First-principles data

We ran transition-state theory on r²SCAN+rVV10 on the reaction [C4H7O]* + Hf(NEtMe)4 → NEtMe* + [C4H7O]Hf(NEtMe)3* (Hf(NEtMe)4 = tetrakis(ethylmethylamido)hafnium) at a full inhibitor layer of butanal (bound by butanal → C4H7O* + ½ H2; 4.0 per nm²) on clean tungsten (110) surface (1.48 nm² supercell, gas pressure 10 Pa) (remark: not checked against measurements; from a constrained structure, not a true saddle; the top may be a constrained point on the way into the layer; with estimated vibrations) and found that its log10 of the pre-exponential factor for the reaction from the adsorbed state in s⁻¹ at 250 °C is 9.4 and its log10 of the forward rate constant from the adsorbed state (s⁻¹) at 250 °C is -26.6.

We ran transition-state theory on r²SCAN+rVV10 on the reaction O-H* + Si2H6 → O-SiH3* + SiH4 on amorphous SiO2 with 4.1 OH per nm² (1.45 nm² cell, gas at 10 Pa) (remark: this method missed its lab check on sticking probabilities; a higher saddle may lie on the way; an unconfirmed saddle; one patch of a glass that a learned potential made; the slab has a lower form; with estimated vibrations) and found that its log10 of the pre-exponential factor for the reaction from the adsorbed state in s⁻¹ at 250 °C is 11.5 and its log10 of the forward rate constant from the adsorbed state (s⁻¹) at 250 °C is -5.5.

We ran transition-state theory on r²SCAN+rVV10 on the reaction HfCp(NMe2)3 → Hf(C5H5)(NMe2)2* + NMe2* (HfCp(NMe2)3 = (cyclopentadienyl)tris(dimethylamido)hafnium) at a full inhibitor layer of 3-hexyne (bound by hexyne → C6H9* + ½ H2; 3.2 per nm²) on clean ruthenium (0001) surface (1.57 nm² supercell, gas pressure 10 Pa) (remark: not checked against measurements; from a constrained structure, not a true saddle; the inhibitors move aside, over an unknown barrier; with estimated vibrations) and found that its log10 of the pre-exponential factor for the reaction from the adsorbed state in s⁻¹ at 250 °C is 8.4 and its log10 of the forward rate constant from the adsorbed state (s⁻¹) at 250 °C is -24.8.

When the reaction SiMe2(NMe2)2 → C6H17N2Si* + H* (by C-H scission, on the surface's metal atoms; SiMe2(NMe2)2 = bis(dimethylamino)dimethylsilane) on clean (100) surface of TiN (1.16 nm² supercell, gas pressure 10 Pa) is calculated with transition-state theory on r²SCAN+rVV10 (remark: this method missed its lab check on sticking probabilities; with estimated vibrations), the log10 of the pre-exponential factor for the reaction from the adsorbed state in s⁻¹ at 250 °C is 11.1 and the log10 of the forward rate constant from the adsorbed state (s⁻¹) at 250 °C is -3.2.

When the reaction Mo(CO)6 → MoC6O6(NH2)* (in which the surface's Si-N bond parts, with what it took from the surface in brackets) at a full inhibitor layer of 2,2,6,6-tetramethyl-3,5-heptanedione (enol) (bound by Hthd + NH2* → C11H19O2* + NH3; 1.7 per nm²), less one molecule per cell, on a-Si$_{3}$N$_{4}$ with 4.3 NH$_{2}$/nm² and 4.3 NH/nm² (1.16 nm² supercell, gas pressure 10 Pa) is calculated with transition-state theory on r²SCAN+rVV10 (remark: not checked against measurements; its edge-sharing tetrahedra may be unusually reactive; one patch of a glass that a learned potential made; the reference layer relaxed to a lower form; the slab has a lower form; with estimated vibrations), the log10 of the pre-exponential factor for the reaction from the adsorbed state in s⁻¹ at 250 °C is 12.2 and the log10 of the forward rate constant from the adsorbed state (s⁻¹) at 250 °C is -3.2.

We ran transition-state theory on r²SCAN+rVV10 on the reaction [C4H7O2]* + MoCl5 → Cl* + [C4H7O2]MoCl4* at a full inhibitor layer of butanoic acid (bound by nPrCOOH + OH* → C4H7O2* + H2O; 4.5 per nm²), less one molecule per cell, on amorphous Al2O3 with 7.2 OH per nm² (1.11 nm² cell, gas at 10 Pa) (remark: not checked against measurements; an unconfirmed saddle; one patch of a glass that a learned potential made; the reference layer relaxed to a lower form; the slab has a lower form; with estimated vibrations) and found that its log10 of the pre-exponential factor for the reaction from the adsorbed state in s⁻¹ at 400 °C is 13.2 and its log10 of the forward rate constant from the adsorbed state (s⁻¹) at 400 °C is -1.7.